Pd2Cu (I4/mmm) by r²SCAN → bulk modulus B_0 178 GPa
AgVO3 (silver vanadium oxide) (R-3, rhombohedral) by r²SCAN → bulk modulus B_0 121 GPa
rhombohedral Cr2S3 by r²SCAN → bulk modulus B_0 73 GPa
Ag2CdSiTe2Se2 (Fmm2) by r2SCAN+rVV10 → bulk modulus B_0 51 GPa
Sr-Zn-Ga compound SrZn2Ga5 (Immm, orthorhombic) by r²SCAN → bulk modulus B_0 60 GPa
Hf-Nb-Rh compound HfNbRh6 (P4/mmm, tetragonal) by r²SCAN → bulk modulus B_0 257 GPa
NiSrPN (P4/nmm, tetragonal) by r²SCAN → bulk modulus B_0 119 GPa
Sr-Mg-Cu compound Sr3Mg2Cu4 (C2/m, monoclinic) by r²SCAN → bulk modulus B_0 37 GPa